Computed values

[r²SCAN+rVV10//rev-vdW-DF2] HF_ads → F_ads + H_ads on θ-CuAl₂(001), Al-terminated (remark: the same calculation in rev-vdW-DF2 missed its lab check; the saddle is mainly another motion than the bond's breaking): activation barrier relative to the adsorbed reactant = 0.04 eV, TS energy vs. gas-phase reactant = -0.21 eV
[HSE06 ΔSCF on r²SCAN+rVV10 geometries] hydrogen-terminated silicon (111) with one hydrogen atom on each outermost silicon atom, F atom (bonded to Si of the surface; one of 2 alike) of reacted F2 (split into 2 × F (on Si)), surface concentration Γ = 0.87 nm⁻² (remark: other products may be lower): F 1s binding energy (referenced to the vacuum level of the adsorbate-free surface, calibrated to one measured line) = 690.12 eV
[rev-vdW-DF2] CH₂CH* dissociation to C₂H₂* + H* at the (0001) surface of ruthenium (remark: not checked against measurements): reaction energy for separately adsorbed reactants and products = -0.55 eV
[LC-ωPBE-D3(BJ)/SMD//B3LYP-D4] OH⁻ attack with Si–N bond breaking at the Si(OH)₂-NH site of a Si(OH)₂NH(SiH₂NH) ring cluster representing silicon nitride in aqueous medium, 3 extra explicit H2O, [etchant] = 1 M, direct, adduct-free alternative to the lowest pathway found (remark: this method missed its lab check; ωB97M-V's Si-N barriers are far below those from measured etch rates): largest free energy barrier at 25 °C measured from the reactants or any preceding minimum = 53.6 kJ mol⁻¹
[PBE0-D3(BJ)//ωB97X-D3(BJ)] gas-phase dissociative ionization e⁻ + HfCpF2 → HfCpF + F⁺ + 2 e⁻ (remark: not checked against measurements): thermochemical onset at 0 K = 24.11 eV
[transition-state theory on optB88-vdW//r²SCAN+rVV10] amorphous HfO2 with 6.7 OH per nm², reaction O-H* + SiPh(OMe)3 → O-SiPh(OMe)2* + MeOH (SiPh(OMe)3 = trimethoxy(phenyl)silane), 1.19 nm² cell, gas at 10 Pa (remark: not checked against measurements; one patch of a glass that a learned potential made): kB T² d ln k_des/dT for the gaseous product at 250 °C = 0.56 eV, log10(k_des/s⁻¹) of the gaseous product at 250 °C = 11.1
[ωB97M-V without VV10//ωB97X-D3(BJ)] gaseous WHCl5, name: pentachlorohydridotungsten (remark: not checked against measurements): mean static electronic polarizability volume α′ = 18.2 Å^3
[LDA on r²SCAN+rVV10 geometries] wurtzite BeO, 180° domain wall, (112̄0) wall plane, armchair domain wall between opposite polarities, +2% biaxial strain transverse to the polar axis (remark: not checked against measurements): domain wall formation energy (DWE) = 258.4 mJ/m², areal energy barrier for rigid domain-wall motion by one step = 272.9 mJ/m²
[transition-state theory on HSE06-D3(BJ)//r²SCAN+rVV10] amorphous SiO2 with 4.1 OH per nm², reaction O-[C5H13O2Si]* + MoO2Cl2 → O-MoOCl2(O[C5H13O2Si])* at a full inhibitor layer of trimethoxy(propyl)silane (bound by Si(nPr)(OMe)3 + H* → SiC5H13O2* + CH4O; 2.8 per nm²), less one molecule per cell,, 1.45 nm² cell, gas at 10 Pa (remark: not checked against measurements; from a constrained structure, not a true saddle; one patch of a glass that a learned potential made; the product can fall back, so it assumes a further step that takes 1 s; the slab has a lower form; the true top may be higher; with estimated vibrations): log10 of the site-normalised net rate (s⁻¹) at 250 °C, parallel reactions not considered = -11.3, log10 of the site-normalised net rate (s⁻¹) at 400 °C, parallel reactions not considered = -11.8, log10 of the site-normalised net rate (s⁻¹) at 550 °C, parallel reactions not considered = -12.1
[CCSD(T)//ωB97X-D3(BJ)] reaction MoO₂F₂(g) + e⁻ → MoOF₂(g) + O⁻(g) (remark: not checked against measurements; some of this molecule's thresholds have a large triples correction): thermochemical onset at 0 K = 5.03 eV
[rev-vdW-DF2] the reaction RuO4* → RuO3* + O* on Ru/Si-terminated CsCl-type RuSi(110) (remark: the surface itself rearranges; a reactant or product has no intact minimum): length of the breaking Ru-O bond in the transition state = 3.17 angstrom, abs(ν_imag) at the TS, rigid slab = 102 1/cm, net Bader charge of the adsorbate at the transition state = -3.30 e, ZPE correction to Ea,fwd = -0.02 eV
[PBEsol ΔSCF on r²SCAN+rVV10 geometries] chlorinated rutile TiO2(110), with 2.6 terminal Cl and 2.6 bridging Cl per nm², surface O atom (bonded to 3 Ti; 2.4 Å below the surface's top heavy atom; one of 12 alike) (remark: its lab check passed, but had no case like this): O 1s XPS binding energy on the vacuum scale with single-line experimental calibration = 536.56 eV, binding energy offset of the oxygen 1s photoemission peak from the substrate's own peak = 0.03 eV
[B2GP-PLYP-D3(BJ)//ωB97X-D3(BJ)] the gas-phase dissociative ionization e⁻ + MnH2 → MnH⁺ + H + 2 e⁻ (remark: not checked against measurements): thermochemical onset at 0 K = 9.90 eV
[harmonic transition-state theory on r²SCAN+rVV10//rev-vdW-DF2] dissociation of cyclic CH(SiCl₂)CHCHCHCH* into (Cp)* + SiCl₂* on Si-terminated NbSi₂(101̄2) (remark: the same calculation in rev-vdW-DF2 missed its lab check on barriers): base-10 logarithm of the forward reaction rate constant in s⁻¹ at 200 °C = 6.0, base-10 logarithm of the forward reaction rate constant in s⁻¹ at 300 °C = 7.4, base-10 logarithm of the forward reaction rate constant in s⁻¹ at 400 °C = 8.5, log10 of the backward rate constant in site⁻¹ s⁻¹ at 300 °C and unit coverages = 7.6
[scalar-relativistic ωB97M-V] neutral Hg atom interacting with a neutral Pb atom in vacuum, lowest state found, head-on (180° c.m. scattering), c.m. energies (remark: not checked against measurements; lacks spin-orbit coupling, which matters here): classical turning point at 1 eV = 2.311 angstrom, classical turning point at 3 eV = 2.127 angstrom, classical turning point at 10 eV = 1.874 angstrom, classical turning point at 30 eV = 1.621 angstrom, classical turning point at 100 eV = 1.337 angstrom
[TASK on r²SCAN geometries] InGaZnO4 (R3m) with Zr on 11.1% of the In sites (1.4×10²¹ cm⁻³), crystal with Ga and Zn in separate layers, periodic array of neutral dopants, at the undoped r2SCAN lattice, no spin-orbit coupling (remark: not checked against measurements): ΔE_VBM (doped minus undoped, host cores aligned) = -0.011 eV, spectral weight retained by the valence band edge = 98 %, Zr-projected weight of the valence-band edge = 0.0 %, shift of the conduction band minimum on doping, referenced to the host atomic cores = 0.029 eV, spectral weight PKm(k) of the conduction band edge state = 97 %, proportion of the CBM wavefunction residing on Zr = 0.7 %